DFT results

Q: What does PET-OMat-S (machine-learned potential) give for hexagonal Mg3Y3PtSi2 (magnesium yttrium platinum silicide) [P-62m, hexagonal]?
A: The bulk modulus B_0 is 77 GPa.

Task: estimate the PBEsol result for tetragonal Rb2Sc2F4BrCl3 [I4mm, tetragonal].
Answer: bulk modulus B_0 43 GPa

Task: estimate the PET-OMat-S (machine-learned potential) result for cubic NaCa4B3N6 [Im-3m, cubic].
Answer: bulk modulus B_0 79 GPa

Task: estimate the PBEsol result for Ti5Ir [Cmmm].
Answer: bulk modulus B_0 147 GPa

Q: What does PBEsol give for cubic CaMgGe (calcium magnesium germanide) [F-43m, cubic]?
A: The bulk modulus B_0 is 44 GPa.

Q: What does PET-OMat-S (machine-learned potential) give for tetragonal MgCdZn2S4 (magnesium cadmium zinc sulfide) [I-4, tetragonal]?
A: The bulk modulus B_0 is 61 GPa.

Q: What does PBEsol give for tetragonal BaMgHfSe4 (barium magnesium hafnium selenide) [P4/nbm, tetragonal]?
A: The bulk modulus B_0 is 26 GPa.

Q: What does SevenNet-0 (machine-learned potential) give for HfZr2Rh [P4/mmm]?
A: The bulk modulus B_0 is 118 GPa.

Q: What does PET-MAD-S 1.6 (machine-learned potential) give for Hf2InN [P63/mmc]?
A: The bulk modulus B_0 is 126 GPa.

Q: What does PET-MAD-S 1.6 (machine-learned potential) give for tetragonal BaAuIn3 intermetallic [I4mm, tetragonal]?
A: The bulk modulus B_0 is 52 GPa.

Task: estimate the PET-OMat-S (machine-learned potential) result for tetragonal MgCaTe2 (magnesium calcium telluride) [P4/mmm, tetragonal].
Answer: bulk modulus B_0 42 GPa

Task: estimate the optPBE-vdW result for RbSrBiBr6 [P312].
Answer: bulk modulus B_0 13 GPa